1. carbon at the Σ7 (321)[-111] symmetric tilt grain boundary in fcc iridium, solute coverage of one atom per 0.83 nm²: PBEsol (remark: the same calculation in r2SCAN missed its lab check) segregation energy from an interstitial site in bulk Ir (negative if bound) (most stable site) -1.38 eV